Simulation summary

gallium monoarsenide, Ga-site Ti, charge 0, spin 1/2, about D2d symmetry, nucleus: As with 3 Ga at 2.45 to 2.46 Å and 1 Ti at 2.51 Å, 2.51 Å from the atom with the most spin, mean of 4 alike
functional: hybrid DFT (HSE06)
⁷⁵As nuclear quadrupole coupling constant: -95.5 MHz
quadrupole asymmetry parameter: 0.04
net spin within the atom's Voronoi cell: -0.011 electrons
N_s↑ − N_s↓ in the atom's PAW sphere: -0.002 electrons
PAW-sphere p spin population of the atom: -0.017 electrons
d-orbital spin population in the atom's PAW sphere: 0.003 electrons